DFT (LDA) run on B1 lanthanum antimonide finished: electronic density of states near the Fermi level (within about 0.4 eV) = 0.200 states/eV per atom
WC run on tetragonal WV₂ (space group I4₁/amd) finished: electronic density of states near the Fermi level (within about 0.4 eV) = 0.674 states/eV per atom